First-principles data

According to hybrid DFT (HSE06), Cs2CoSeSF (No. 156) (remark: doubtful) has a directionally averaged hole effective mass (harmonic mean) of 1.431 m_e.

At the HSEsol level, a Ca-on-Pd substitution in pyrite-type PdSe2 (site fraction 1/16) shows a density of states within about 0.4 eV of the Fermi energy of 0.425 states/eV per atom.

At the DFT (r2SCAN) level, Nb4Mo2SiGe3 (No. 38) shows a bulk modulus K of 201 GPa.

According to rev-vdW-DF2, the (110) surface of GeSiC (I41md) (4.7 Å film) has an ionization energy of 3.91 eV.

At the DFT (LDA) level, Y4Ni6TlInGe8 (I-42m) (remark: doubtful: it includes the strain energy of another functional's geometry) shows a heat of formation of -0.54 eV per atom.

At the DFT-PBEsol level, a Te-on-As substitution in Ba2Ca2As2O (No. 139) (site fraction 1/10) shows a substitution energy of -0.41 eV.

According to DFT-PBEsol, an Ir-on-Bi substitution in tetragonal zircon BiVO4 (site fraction 1/6) has a calculated largest gap near EF of 1.382 eV and a calculated gap between the highest occupied and lowest unoccupied levels of 1.382 eV.

At the DFT (LDA) level, a neutral Cu vacancy in K2CuP (Cmcm) (32-atom cell, from the pure elements) (remark: doubtful: it includes the strain energy of another functional's geometry) shows a formation energy of 1.22 eV.

At the PET-OMat-S (machine-learned potential) level, BaAlSnH (P3m1) shows a V/N of 24.7 Å³ per atom.

According to r2SCAN+rVV10, Ge2Sb4STe7 (No. 8) has a calculated gap between the highest occupied and lowest unoccupied levels of 0.016 eV.

According to hybrid DFT (HSE06), the neutral O interstitial in ordered Mg0.4Zn0.6S (No. 119) (supercell size: 50 atoms) has a calculated largest gap near EF of 3.562 eV and a calculated gap between the highest occupied and lowest unoccupied levels of 3.562 eV.

At the hybrid DFT (HSE06) level, a Si-on-Ge substitution (9-fold site) in Ta4Pt5Ge5 (tantalum platinum germanide) (No. 1) (site fraction 1/10) shows a calculated largest gap near EF of 1.656 eV and a calculated gap between the highest occupied and lowest unoccupied levels of 1.656 eV.

According to hybrid DFT (HSE06), the (001) face of NiNbO4 (nickel niobium oxide) (No. 12) (film 18.4 angstroms in thickness) has a vacuum work function of 6.91 eV.

According to DFT-PBEsol, a C-on-N substitution in Rb2TeN2 (No. 15) (site fraction 1/12) has a total magnetic moment per cell of 1 μ_B and a largest single-site spin moment (m_max) of 0.151 μ_B.

At the hybrid DFT (HSE06) level, intermetallic CoCu6Al (11-20) (No. 166) (film 8.0 angstroms in thickness) shows a net magnetic moment μ of 0.24 Bohr magnetons per atom.

At the PET-OMAD-S (machine-learned potential) level, intermetallic RuRh2Pt (100) (No. 119) (film 9.5 angstroms in thickness) shows a surface formation energy of 2.68 J m-2.

At the rev-vdW-DF2 level, an Al-on-Sn substitution in L12 Pt3Sn (site fraction 1/8) shows a substitution energy of -1.82 eV.

At the DFT-PBEsol level, a Cd-on-Ta substitution in TaB (tantalum boride) (No. 63) (site fraction 1/14) shows a density of states within about 0.4 eV of the Fermi energy of 0.239 states/eV per atom.

According to DFT (r2SCAN), an Ir-on-Co substitution (8-fold site) in intermetallic FeCo4Ga3 (No. 166) (site fraction 1/16) has a density of states within about 0.4 eV of the Fermi energy of 0.523 states/eV per atom, a spin polarization P close to the Fermi level of -9.62 %, a total magnetic moment per cell of 24.7 μ_B and a largest single-site spin moment (m_max) of 3.043 μ_B.

At the DFT-PBEsol level, ordered Mg0.25Zn0.75Te (No. 156) shows a heat of formation of -0.49 eV per atom.

According to DFT-PBEsol, intermetallic La2AgAu (No. 31) has a heat of formation of -0.52 eV per atom.

At the HSE12 level, La3In2Ga2 (C2/m) shows a density of states within about 0.2 eV of the Fermi energy of 0.545 states/eV per atom.

According to OFR2, intermetallic NbMnRuAl (No. 216) has a calculated band gap Eg of 0.00 eV.

At the DFT (r2SCAN) level, a P-on-O substitution (site 3 of 3) in Ag2SeO3 (No. 14) (doped with 4.17% phosphorus) shows a total magnetic moment per cell of 1 μ_B and a largest single-site spin moment (m_max) of 0.129 μ_B.

According to HISS, a neutral Zr-on-Hf antisite defect (site 1 of 2) in Hf2ZrTiS8 (hafnium zirconium titanium sulfide) (No. 156) (supercell size: 36 atoms) has a calculated largest gap near EF of 1.604 eV and a calculated gap between the highest occupied and lowest unoccupied levels of 1.604 eV.

According to hybrid DFT (HSE06), intermetallic Rh2In2Sn (10-10) (No. 164) (film 11.5 angstroms in thickness) has a vacuum work function of 4.44 eV.

According to DFT (LDA), AgGaTeSe (No. 24) has a V/N of 26.1 Å³ per atom.

At the HSE06+D3 level, ZrSnS2Se2 (C2/m) shows a mean interlayer spacing ⟨d⟩ of 6.230 Å.

According to hybrid DFT (HSE06), a neutral Si-on-C antisite defect (next to 4 Si) in TiSi4C5 (No. 82) (supercell size: 40 atoms) has a calculated largest gap near EF of 1.771 eV and a calculated gap between the highest occupied and lowest unoccupied levels of 1.771 eV.

According to PBEsol+D3, CsRbLi2Br4 (cesium rubidium lithium bromide) (No. 44) has a me* of 0.36 m_e.

At the hybrid DFT (HSE06) level, a neutral Ti-on-Mo antisite defect in TiMoCN (No. 164) (supercell size: 32 atoms) shows a density of states within about 0.4 eV of the Fermi energy of 0.358 states/eV per atom.

At the DFT-PBEsol level, a neutral vacant Te site (3-fold site) in LaZrTe3 (lanthanum zirconium telluride) (No. 12) (supercell size: 30 atoms) shows a density of states within about 0.4 eV of the Fermi energy of 0.605 states/eV per atom.